{"compound": "trigonal Ca2I6Pb", "space_group": "No. 162", "system": "two-dimensional (2D) nanosheet, N = 3 layers", "method": "HSE06+D3", "computed E_gap [eV]": 4.14}
{"compound": "monoclinic BaBi2In3(110) slab", "space_group": "No. 12", "system": "10.6-Å-thick slab", "method": "HSE06 hybrid DFT", "computed E_gap [eV]": 0.00}